[HSE03] MgCdBr4, sheet: ionization energy = 7.8 eV
[r2SCAN] AuZn (space group Pm-3m, cubic), keeping the CuZn lattice: D(E) averaged from about 0.2 eV below to about 0.2 eV above E_F = 0.194 states/eV per atom, ⟨v_F⟩ = 16.57 10⁵ m/s, polycrystalline shear modulus in the Voigt-Reuss-Hill approximation = 77.13 GPa, Young's modulus (Voigt–Reuss–Hill average) = 217.2 GPa, c11 = 427.9 GPa, c12 = 374.8 GPa
[r2SCAN] Ge8S2Se5Te (space group Pm, monoclinic): electron effective mass = 0.26 m0
[PBE+D3(BJ)] HfZrS2TeSe (space group Pm, monoclinic), -2.4% biaxial strain parallel to (001): average volume per atom = 24 A^3/atom
[PBE] Cu2Al2Se3Te (space group C2), +1.6% uniaxial strain along [100], other dimensions held: m_h* (harmonic average over directions) = 0.291 m0, energy relative to the unstrained structure = 1.722 meV/atom, uniaxial stress (+ tensile, − compressive) = 1.509 GPa
[MACE-MPA-0 (machine-learned potential)] YRh2Si2 (space group I4/mmm, tetragonal), at 2 GPa (remark: without LO-TO splitting): ω_max(Γ) = 430 cm^-1
[PET-OMat-S+D3(BJ) (machine-learned potential)] Hf2TiSiO8 (space group I-4m2, tetragonal), +1% biaxial strain parallel to (001): energy relative to the unstrained structure = 2.669 meV/atom, average in-plane stress (tensile positive) = 3.650 GPa
[optB88-vdW] ZnSiN2 (zinc silicon nitride) (space group R3m, rhombohedral), (0001) plane strained biaxially by -3%, remaining dimensions unchanged: calculated band-gap energy = 1.1 eV
[PBE] Na4AuCuP2 (space group C2/m, monoclinic), +3% biaxial strain parallel to (100): d_max from P to its first coordination shell = 2.409 Å, ε_⊥ (normal to the (100) plane) = -1.913 %
[rev-vdW-DF2] ScBN2 (space group Amm2), on the lattice of AlBN2: ⟨d_NN⟩ = 1.506 Å, average distance from the Sc site to its 3 nearest neighbors = 1.891 Å
[PBE] ZrCrN2 (space group P4/mmm, tetragonal): frequency of the lowest Γ-point optical mode (negative values denote imaginary frequencies) = 162.5 cm^-1
[PET-OMat-S (machine-learned potential)] PdAl2Si2 (space group P-3m1, trigonal): polycrystalline shear modulus in the Voigt-Reuss-Hill approximation = 29.82 GPa, Young's modulus (Voigt–Reuss–Hill average) = 80.42 GPa, c11 = 121.1 GPa, c12 = 67.79 GPa, c13 = 76.43 GPa, c33 = 112.8 GPa
[r2SCAN] Y2Ti2O5Se2 (space group I4/mmm, tetragonal), at 4 GPa: lattice parameter a = 3.784 Å, cell parameter along the c axis = 23.39 Å, density = 5.071 g/cm3, ⟨d_NN⟩ = 2.157 Å, average distance from the Se site to its 14 nearest neighbors = 3.143 Å
[PBE] LaYAl2O6 (space group Imm2, orthorhombic) (remark: without LO-TO splitting): ω_max(Γ) = 724 cm^-1
[PBEsol] LaNbO4 (lanthanum niobate) (space group P-4m2, tetragonal) (remark: doubtful: it includes the strain energy of another functional's geometry): E_f = -2.9 eV/atom
[HSE06] rutile titanium dioxide (space group P42/mnm, tetragonal): calculated lowest direct bandgap = 3.338 eV [measured: smallest direct gap 3.2 eV (rutile)]
[PBEsol] Hf3P2S3 (space group P-62m, hexagonal), +2.4% axial strain in the [11-20] direction: lattice parameter a = 7.016 Å, cell parameter along the c axis = 3.485 Å, density = 7.627 g/cm3, ⟨d_NN⟩ = 2.536 Å, shortest P–neighbor distance in the first coordination shell = 2.760 Å, d_max from P to its first coordination shell = 2.804 Å
[rev-vdW-DF2] alpha-tin monoxide, +2.4% biaxial strain parallel to (001) (remark: without LO-TO splitting): ω_max(Γ) = 402 cm^-1
[PBEsol] Ta2Nb2AsP3 (space group C2, monoclinic), -3% [010] uniaxial strain, lateral dimensions fixed: energy relative to the unstrained structure = 14.11 meV/atom, uniaxial stress (+ tensile, − compressive) = -9.256 GPa
[PBEsol] NbZrTi2Si4 (space group Pmmm, orthorhombic): D(E) averaged from about 0.2 eV below to about 0.2 eV above E_F = 0.541 states/eV per atom
[MACE-MPA-0 (machine-learned potential)] CaLaAl2O6 (space group Fm-3m, cubic): polycrystalline shear modulus in the Voigt-Reuss-Hill approximation = 74.06 GPa, Young's modulus (Voigt–Reuss–Hill average) = 195.2 GPa, c11 = 272.3 GPa, c12 = 131.7 GPa, c44 = 76.66 GPa, Voigt-Reuss-Hill Poisson ratio ν_VRH = 0.318
[RPBE] LiLaW2Se8 (space group I-4, tetragonal) (remark: doubtful: it includes the strain energy of another functional's geometry): E_f = -0.5 eV/atom
[rev-vdW-DF2] Ba2BiTaO6 (space group Pmm2, orthorhombic): electron effective mass = 1.17 m0
[SCAN] Cu2TlTe2 (space group I4/mmm, tetragonal), at 3 GPa: average volume per atom = 23 A^3/atom